Simulation summary

ScPdPtGa (space group #216), neutral Pt vacancy (VPt), μ_Pt at the Pt-rich limit; r2SCAN (remark: ends as Pd on Pt's site beside a vacancy of Pd); defect formation energy: 1.01 eV